Simulation summary

We ran DFT (LDA) on LaYAl<sub>2</sub>O<sub>6</sub> in P4/mmm (m/n superlattice, m = 2, n = 2) and found that its hole mass (harmonic mean over directions) is 1.500 m_e. We ran HISS on SrCaGe<sub>2</sub>O<sub>6</sub> in Pmma (m/n superlattice, m = 2, n = 2) and found that its hole mass (harmonic mean over directions) is 0.928 m_e, its shear modulus (Hill average) is 143.7 GPa, its Young's modulus (Hill average) is 353.9 GPa, its Poisson's ratio (Hill average) is 0.231, its longitudinal speed of sound in a polycrystal is 8.387 km/s and its transverse speed of sound in a polycrystal is 4.958 km/s. When Ca2MgH6 in P-3m1 is calculated with DFT (LDA), the hole mass (harmonic mean over directions) is 0.333 m_e. We ran DFT-r2SCAN on CaMg<sub>2</sub>Se<sub>3</sub> in P-3m1 and found that its hole mass (harmonic mean over directions) is 0.438 m_e. When LiHg<sub>2</sub>InS<sub>4</sub> in I-4 is calculated with TASK, the hole mass (harmonic mean over directions) is 0.515 m_e. We ran r2SCAN+D3(BJ) on Br4H2LuSc in P-3m1, trigonal (superlattice with 2/2 periodicity) and found that its hole mass (harmonic mean over directions) is 2.458 m_e. When RhBiS in P2<sub>1</sub>3 is calculated with vdW-DF2, the hole mass (harmonic mean over directions) is 0.395 m_e. When delafossite AgInO2 in R-3m is calculated with WC (remark: doubtful: the gap is so narrow that the bands may be inverted), the hole mass (harmonic mean over directions) is 1.273 m_e. When CaSn2S3 in P-3m1 is calculated with DFT-r2SCAN, the hole mass (harmonic mean over directions) is 0.206 m_e. When BaCaMg<sub>4</sub>Sb<sub>4</sub> in Cmme (m/n superlattice, m = 2, n = 2) is calculated with DFT (LDA) (remark: doubtful), the hole mass (harmonic mean over directions) is 0.328 m_e. We ran DFT-HSE06 on CsSbTe2 in R3m (remark: doubtful) and found that its hole mass (harmonic mean over directions) is 1.329 m_e. When InBr (indium(I) bromide) in Fm-3m is calculated with HISS, the hole mass (harmonic mean over directions) is 0.287 m_e.